formula	symmetry	method	band gap temperature coefficient near 300 K at fixed lattice (r2SCAN phonons) [meV/K]
KNaS$_{2}$	P6$_{3}$/mmc	r2SCAN	-0.792